Calculated properties

compound & system & functional & remark & result \\
\hline
a Si dangling bond (backed by three N) with added S near the interface of Si3N4 on the polar faces of GaN & 1.0 Å into the amorphous Si3N4 from interface 2, the N face, (000-1), of GaN against Si3N4 & HSE06 & one site in one model; the site was built around H, so may be tight; a lower structure may be missing; the passivant also bonds to other atoms; its rebonding leaves an atom further out short of a bond; not checked against measurements & passivation reaction energy (negative if exothermic) exchanging atoms with orthorhombic S8 (Fermi level at mid-gap of GaN) 0.33 eV; passivation reaction energy (negative if exothermic) from H2S, releasing H2 (Fermi level at mid-gap of GaN) 0.75 eV \\
O vacancy with added S near the interface of nitrided SiO2 on the polar faces of 4H-SiC & d = 0.9 Å into nitrided a-SiO$_{2}$, interface 1 (4H-SiC Si face, (0001)) & r2SCAN & one site in one model; not checked against measurements & passivation reaction energy (negative if exothermic) exchanging atoms with orthorhombic S8 (Fermi level at mid-gap of 4H-SiC) -2.00 eV; passivation reaction energy (negative if exothermic) from H2S, releasing H2 (Fermi level at mid-gap of 4H-SiC) -1.72 eV \\
a Si dangling bond (backed by two O and one Si) with added S near the interface of SiO2 on Si(110) & 1.4 Å into the amorphous SiO2 from interface 1 & HSE06 & one site in one model; the site was built around H, so may be tight; a lower structure may be missing; the passivant also bonds to other atoms; not checked against measurements & passivation reaction energy (negative if exothermic) exchanging atoms with orthorhombic S8 (Fermi level at mid-gap of Si) -0.88 eV; passivation reaction energy (negative if exothermic) from H2S, releasing H2 (Fermi level at mid-gap of Si) -0.46 eV \\
an O vacancy with added S near the interface of monoclinic HfO2(001) on amorphous SiO2 & 0.2 Å into the monoclinic HfO2 from interface 1 & HISS & one site in one model; the defect moves or rebonds away from this site; not checked against measurements & passivation reaction energy (negative if exothermic) exchanging atoms with orthorhombic S8 (Fermi level at mid-gap of monoclinic HfO2) 1.49 eV; passivation reaction energy (negative if exothermic) from H2S, releasing H2 (Fermi level at mid-gap of monoclinic HfO2) 1.99 eV \\
oxygen-vacancy–sulfur complex near the interface of a-Al$_{2}$O$_{3}$-capped β-Ga$_{2}$O$_{3}$($\bar{2}$01) & β-Ga$_{2}$O$_{3}$, 1.1 Å from interface 1 & HSE06 & one site in one model; not checked against measurements & passivation reaction energy (negative if exothermic) exchanging atoms with orthorhombic S8 (Fermi level at mid-gap of β-Ga2O3) 0.87 eV; passivation reaction energy (negative if exothermic) from H2S, releasing H2 (Fermi level at mid-gap of β-Ga2O3) 1.29 eV \\